First-principles data

Task: estimate the r2SCAN+rVV10 result for LaPt2B (P6222).
Answer: mass per unit volume 12.80 g/cm^3, decomposition energy ΔE_d (compound minus competing phases) -6 meV/atom, atomisation energy per atom 6.68 eV/atom and density of states at the Fermi energy 0.27 per eV per atom

Q: What does r2SCAN, of the electrons alone, at long wavelengths give for Sr3Ru(CN)4 (P-1)?
A: The birefringence δ is 0.482 and the refr. index is 2.336.

Task: estimate the r2SCAN+D4 result for CdZrBr6 (P-31c).
Answer: atomic volume 32.5 Å3/atom

Q: What does a learned potential, quasi-harmonic to first order, on a structure that the potential relaxed and DFT didn't give for LiNiGa2 (Fm-3m)?
A: The average linear thermal expansion coefficient at room temperature (machine-learning potential) is 20.4 ×10⁻⁶ K⁻¹, the thermodynamic Grüneisen parameter at room temperature computed with a machine-learned interatomic potential is 1.96, the α_V K_T (300 K, ML potential) is 5.74 MPa/K, the linear thermal expansion coefficient along the a axis at room temperature from a machine-learning potential is 20.4 ×10⁻⁶ K⁻¹, the linear thermal expansion coefficient along the b axis at room temperature from a machine-learned potential is 20.4 ×10⁻⁶ K⁻¹ and the α_c (300 K, MLIP) is 20.4 ×10⁻⁶ K⁻¹.

Task: estimate the DFT (r2SCAN) result for (H3O)LiSeO4 (Cc).
Answer: heat of formation -1.11 eV/atom

Q: What does r2SCAN+D4 give for mercurous fluoride (I4/mmm)?
A: The mass per unit volume is 10.04 g/cm^3 and the decomposition energy ΔE_d (compound minus competing phases) is -103 meV/atom.
In the lab, HgF (I4/mmm) shows a density of 8.73 g/cm³ (288 K).

Task: estimate the r2SCAN+rVV10 result for HfTe3 (P21/m).
Answer: fraction of incident solar radiation absorbed by a flat surface 57 %, LSPR quality factor −ε′/ε″ (λ = 633 nm) 0.00 and reflectance (633 nm) 41 %

Q: What does DFT (r2SCAN) give for BaAcGaSi3 (P3m1)?
A: The fraction of incident solar radiation absorbed by a flat surface is 45 %, the LSPR quality factor −ε′/ε″ (λ = 555 nm) is 0.14, the reflectance (555 nm) is 45 %, the luminous transmittance in daylight (10 nm film) is 38 %, the polarization-dependent reflectance difference (555 nm) is 15 points and the median-to-maximum ratio of the plasma frequencies along the three principal axes is 1.